First-principles data

amorphous InGaZnO4 (cooled at 270 K/ps), In atom (neighbours O at 2.03, 2.11, 2.14, 2.20 and 2.22 Å; nearest metal In at 3.19 Å; 4.32 Å from the defect) at an O vacancy holding one H (charge 0; as H on metal; the missing O was bonded to 1 In, 1 Ga and 1 Zn; nearest metals Zn at 1.7 Å, In at 2.1 Å, Ga at 2.5 Å, Zn at 3.2 Å and Zn at 3.5 Å) by HSE06 on r2SCAN geometries (remark: a learned potential made the glass; this form is never the stable one in HSE06) -> net s spin on the atom (in its PAW sphere) 0.002 electrons, net p spin on the atom (in its PAW sphere) 0.001 electrons, net d spin on the atom (in its PAW sphere) 0.001 electrons
Sn substituting for W in amorphous W2N, averaged over sites by PBEsol on r2SCAN geometries (remark: not checked against measurements; a learned potential made the glass; sites were chosen for an easy hop of the host's atom) -> binding energy to a neighbouring W vacancy (positive if they attract) 0.57 eV